Calculated properties

CaOs6Si4 in P-6m2 by DFT-r2SCAN -> formation energy -0.22 eV per atom
rhombohedral Cd₂BiSbI₄ in R3m, No. 160 by r2SCAN+rVV10 -> formation energy -0.51 eV per atom
LiAg2VS4 in Pmn21 by DFT-r2SCAN -> formation energy -0.75 eV per atom
triclinic Sn₃CsSiB₇N₇F₁₁ in P1, No. 1 by DFT-HSE06 -> formation energy -2.05 eV per atom
CaTe2 in Pa-3 by DFT-r2SCAN -> formation energy -1.21 eV per atom
rhombohedral MgCa₅Sr₄Te₁₀ in R3̄m, No. 166 by DFT-r2SCAN -> formation energy -1.86 eV per atom
tetragonal AlAgGe₂As₄ in I4̄, No. 82 by DFT-r2SCAN -> formation energy -0.13 eV per atom
monoclinic TaSe₃ in P2₁/m, No. 11, NM calculation by optB86b-vdW -> formation energy -0.64 eV per atom
rhombohedral NbAgO₃ in R3c, No. 161 by LAK -> formation energy -2.21 eV per atom
zeta-V₂O₅ in C2/m, No. 12 by DFT-r2SCAN -> formation energy -2.46 eV per atom [measured: V2O5 (orthorhombic, Pmmn): formation enthalpy -1551 kJ/mol (298 K)]
tetragonal LaCa₂GeN in P4/mbm, No. 127 by DFT-r2SCAN -> formation energy -1.09 eV per atom
triclinic SbAs₉Cl₂₆ in P1̄, No. 2 by rev-vdW-DF2 -> formation energy -0.78 eV per atom